First-principles data

MoReSe4 (Pmmn), atomically thin sheet, number of layers: 4
functional: HSE06+D3(BJ)
mean density of states in a window of roughly ±0.2 eV centred on EF: 0.355 states/eV per atom

V2CAs2 (R-3m)
functional: rVV10
mean density of states in a window of roughly ±0.2 eV centred on EF: 0.731 states/eV per atom

Ta2Mo (P4/nmm), (001)-oriented surface, 9.8 Å thick
functional: r2SCAN
mean density of states in a window of roughly ±0.2 eV centred on EF: 1.051 states/eV per atom

Mg4In4Sn (I4/mmm), (001)-oriented surface, 6.6 Å thick
functional: r2SCAN+SOC
remark: doubtful
mean density of states in a window of roughly ±0.2 eV centred on EF: 0.487 states/eV per atom

La4Cu2O (I4/mmm), (100) surface, 12.3 Å film
functional: BLYP
mean density of states in a window of roughly ±0.2 eV centred on EF: 1.048 states/eV per atom

ZrTiMn4 (P-3m1), (10-10)-oriented surface, 12.4 Å thick
functional: r2SCAN
mean density of states in a window of roughly ±0.2 eV centred on EF: 1.127 states/eV per atom

Zr5Se4 (I4/m), (110)-oriented surface, 14.6 Å thick
functional: PBEsol
mean density of states in a window of roughly ±0.2 eV centred on EF: 0.538 states/eV per atom

MnCoAlB2 (Amm2), (010)-oriented surface, 5.8 Å thick
functional: PBEsol
mean density of states in a window of roughly ±0.2 eV centred on EF: 0.744 states/eV per atom

Ir4Ni (I4/m)
functional: vdW-DF3-opt2
mean density of states in a window of roughly ±0.2 eV centred on EF: 1.247 states/eV per atom

Sc6BiSe3 (P2_1/m), (100)-oriented surface, 10.0 Å thick
functional: PBEsol
mean density of states in a window of roughly ±0.2 eV centred on EF: 0.788 states/eV per atom

CoTe2 (C2/m)
functional: HSE12s
mean density of states in a window of roughly ±0.2 eV centred on EF: 0.266 states/eV per atom

VFe2Pt3 (P4/mmm)
functional: r2SCAN
mean density of states in a window of roughly ±0.2 eV centred on EF: 0.646 states/eV per atom
near-EF spin polarization: -13.60 %
largest atomic spin magnetic moment: 3.262 μB